Calculations on the Si vacancy at the Frank partial of vacancy type in Si [Fd-3m] (Burgers vector 1/3⟨111⟩, line along ⟨110⟩, fault plane (111), core structure: 5/7 ring, with every atom fourfold, one defect per 15.4 Å of line) with dielectric-dependent r2SCAN hybrid on r2SCAN geometries (remark: the same calculation in r2SCAN missed its lab check; may include the metastable core's own relaxation) yield a binding energy to the dislocation in charge state 0 (positive = attractive) of 2.91 eV.

Calculations on C on Si's site at the C core of the basal 90° Shockley partial in SiC [P63mc] (4H polytype, Burgers vector 1/3⟨1-100⟩, line along ⟨11-20⟩, glide plane (0001), core structure: glide set, with the single-period reconstruction, one defect per 12.3 Å of line) with dielectric-dependent r2SCAN hybrid on r2SCAN geometries (remark: the same calculation in r2SCAN missed its lab check in Si) yield a binding energy to the dislocation in charge state 0 (positive = attractive) of 1.05 eV.

Calculations on As-core undissociated 60° dislocation with Zn on the Ga site, in GaAs [F4̄3m, no. 216] (Burgers vector 1/2⟨110⟩, line along ⟨110⟩, glide plane (111), core structure: glide set, with a 5/7 ring and a single period, one defect per 16.0 Å of line) with HSE06 on r2SCAN geometries (remark: the same calculation in r2SCAN missed its lab check in Si; includes the potential of a charged line, which depends on the cell) yield a defect–dislocation binding energy at EF = EV + 0.17 eV, positive for attraction of 1.15 eV and a defect–dislocation binding energy at EF = EV + 1.08 eV, positive for attraction of 0.30 eV.